Simulation summary

When Mo3W (Pm-3n) is calculated with PBEsol+DMFT, the largest long-lived d-shell local moment in the paramagnetic state is 0.064 μ_B, the largest equal-time local magnetic moment of any d shell is 1.749 μ_B and the mass enhancement m*/m is 1.077. We ran PBEsol+DMFT on NbP2 (C2/m) (-1% biaxial strain in the (001) plane) and found that its largest long-lived d-shell local moment in the paramagnetic state is 0.000 μ_B, its largest equal-time local magnetic moment of any d shell is 1.695 μ_B and its mass enhancement m*/m is 1.046. We ran PBEsol+DMFT on CrLa₂CaO₆ (R3̄) and found that its largest long-lived d-shell local moment in the paramagnetic state is 1.954 μ_B and its largest equal-time local magnetic moment of any d shell is 2.287 μ_B. When NiMg₃O₄ (Pm3̄m) (-3% [110] uniaxial strain) is calculated with PBEsol+DMFT, the largest long-lived d-shell local moment in the paramagnetic state is 1.869 μ_B and the largest equal-time local magnetic moment of any d shell is 1.903 μ_B. When TiSi₂C₃ (P3m1) (under 5 GPa) is calculated with PBEsol+DMFT, the largest long-lived d-shell local moment in the paramagnetic state is 0.022 μ_B and the largest equal-time local magnetic moment of any d shell is 1.467 μ_B. We ran PBEsol+DMFT on C14 VBe₂ (P6₃/mmc) and found that its largest long-lived d-shell local moment in the paramagnetic state is 0.508 μ_B, its largest equal-time local magnetic moment of any d shell is 1.987 μ_B and its mass enhancement m*/m is 1.494. We ran PBEsol+DMFT on TiFe₄Si₃ (P4/mmm) and found that its largest long-lived d-shell local moment in the paramagnetic state is 0.045 μ_B, its largest equal-time local magnetic moment of any d shell is 1.585 μ_B and its mass enhancement m*/m is 1.304. When ScNiF6 (R-3) (at 3 GPa) is calculated with PBEsol+DMFT, the largest long-lived d-shell local moment in the paramagnetic state is 2.807 μ_B and the largest equal-time local magnetic moment of any d shell is 2.837 μ_B. When VPdGeSi (Pmn21) is calculated with PBEsol+DMFT, the largest long-lived d-shell local moment in the paramagnetic state is 0.753 μ_B, the largest equal-time local magnetic moment of any d shell is 2.044 μ_B and the mass enhancement m*/m is 1.599. When VCoGa2 (P4/mmm) is calculated with PBEsol+DMFT, the largest long-lived d-shell local moment in the paramagnetic state is 0.305 μ_B, the largest equal-time local magnetic moment of any d shell is 1.874 μ_B and the mass enhancement m*/m is 1.446. When Ir₂RuW (Cmcm) is calculated with PBEsol+DMFT, the largest long-lived d-shell local moment in the paramagnetic state is 0.075 μ_B, the largest equal-time local magnetic moment of any d shell is 1.516 μ_B and the mass enhancement m*/m is 1.052. When MoNi3 (Pm-3n) is calculated with PBEsol+DMFT, the largest long-lived d-shell local moment in the paramagnetic state is 0.078 μ_B, the largest equal-time local magnetic moment of any d shell is 1.797 μ_B and the mass enhancement m*/m is 1.255. When CoMn₃ (Pm3̄m) is calculated with PBEsol+DMFT, the largest long-lived d-shell local moment in the paramagnetic state is 0.639 μ_B, the largest equal-time local magnetic moment of any d shell is 2.123 μ_B and the mass enhancement m*/m is 1.786. We ran PBEsol+DMFT on Cu₄CoTa (F4̄3m) (constrained to the TaIrCu₄ lattice) and found that its largest long-lived d-shell local moment in the paramagnetic state is 0.335 μ_B, its largest equal-time local magnetic moment of any d shell is 1.505 μ_B and its mass enhancement m*/m is 1.300. When Nb₄Ta (P1̄) is calculated with PBEsol+DMFT, the largest long-lived d-shell local moment in the paramagnetic state is 0.142 μ_B, the largest equal-time local magnetic moment of any d shell is 1.740 μ_B and the mass enhancement m*/m is 1.090. When Ti2C (P-3m1) is calculated with PBEsol+DMFT, the largest long-lived d-shell local moment in the paramagnetic state is 0.119 μ_B, the largest equal-time local magnetic moment of any d shell is 1.560 μ_B and the mass enhancement m*/m is 1.133. We ran PBEsol+DMFT on Co₃ScB (Pm3̄m) and found that its largest long-lived d-shell local moment in the paramagnetic state is 0.292 μ_B, its largest equal-time local magnetic moment of any d shell is 1.419 μ_B and its mass enhancement m*/m is 1.726. When NiCoRuW (Pmmm) is calculated with PBEsol+DMFT, the largest long-lived d-shell local moment in the paramagnetic state is 0.416 μ_B, the largest equal-time local magnetic moment of any d shell is 1.504 μ_B and the mass enhancement m*/m is 1.572. When MoTiSi₂ (Pmm2) is calculated with PBEsol+DMFT, the largest long-lived d-shell local moment in the paramagnetic state is 0.091 μ_B, the largest equal-time local magnetic moment of any d shell is 1.725 μ_B and the mass enhancement m*/m is 1.103. When AlCu₄Ti (Cmmm) is calculated with PBEsol+DMFT, the largest long-lived d-shell local moment in the paramagnetic state is 0.175 μ_B, the largest equal-time local magnetic moment of any d shell is 1.662 μ_B and the mass enhancement m*/m is 1.143. When Ni₂PtSi (I4/mcm) is calculated with PBEsol+DMFT, the largest long-lived d-shell local moment in the paramagnetic state is 0.054 μ_B, the largest equal-time local magnetic moment of any d shell is 0.995 μ_B and the mass enhancement m*/m is 1.321. When ZnNiPtHf (F4̄3m) (ε_biax = +1% in the (111) plane) is calculated with PBEsol+DMFT, the largest long-lived d-shell local moment in the paramagnetic state is 0.100 μ_B, the largest equal-time local magnetic moment of any d shell is 0.998 μ_B and the mass enhancement m*/m is 1.190. When Al₂RuZr (Cmcm) is calculated with PBEsol+DMFT, the largest long-lived d-shell local moment in the paramagnetic state is 0.093 μ_B, the largest equal-time local magnetic moment of any d shell is 1.423 μ_B and the mass enhancement m*/m is 1.052. When Al₄AgCuCo₄ (Pm) is calculated with PBEsol+DMFT, the largest long-lived d-shell local moment in the paramagnetic state is 0.475 μ_B, the largest equal-time local magnetic moment of any d shell is 1.482 μ_B and the mass enhancement m*/m is 1.692. When FeNb₃ (Fm3̄m) is calculated with PBEsol+DMFT, the largest long-lived d-shell local moment in the paramagnetic state is 0.327 μ_B, the largest equal-time local magnetic moment of any d shell is 1.883 μ_B and the mass enhancement m*/m is 1.277. When GaAl₂Zn₆V₃ (C2/m) (ε_biax = -2.25% in the (001) plane) is calculated with PBEsol+DMFT, the largest long-lived d-shell local moment in the paramagnetic state is 0.261 μ_B, the largest equal-time local magnetic moment of any d shell is 1.933 μ_B and the mass enhancement m*/m is 1.306. When PdNi₂O₄ (Cmmm) is calculated with PBEsol+DMFT (remark: not the ground state), the largest long-lived d-shell local moment in the paramagnetic state is 1.892 μ_B and the largest equal-time local magnetic moment of any d shell is 1.921 μ_B. We ran PBEsol+DMFT on RuYO₃ (Pnma) (ε_biax = +0.8% in the (010) plane) and found that its largest long-lived d-shell local moment in the paramagnetic state is 0.790 μ_B, its largest equal-time local magnetic moment of any d shell is 1.417 μ_B and its mass enhancement m*/m is 3.115. We ran PBEsol+DMFT on SrFeRhP2 (I-4m2) and found that its largest long-lived d-shell local moment in the paramagnetic state is 0.198 μ_B, its largest equal-time local magnetic moment of any d shell is 1.738 μ_B and its mass enhancement m*/m is 1.213. When Ba2ZrTiN4 (I-4) (on the lattice of Ba2HfZrN4) is calculated with PBEsol+DMFT, the largest long-lived d-shell local moment in the paramagnetic state is 0.000 μ_B and the largest equal-time local magnetic moment of any d shell is 1.366 μ_B. When PtMo₃Hf₂ (R3̄m) is calculated with PBEsol+DMFT, the largest long-lived d-shell local moment in the paramagnetic state is 0.091 μ_B, the largest equal-time local magnetic moment of any d shell is 1.760 μ_B and the mass enhancement m*/m is 1.068. When CoPd2Ni (P4/mmm) is calculated with PBEsol+DMFT, the largest long-lived d-shell local moment in the paramagnetic state is 1.838 μ_B and the largest equal-time local magnetic moment of any d shell is 1.971 μ_B.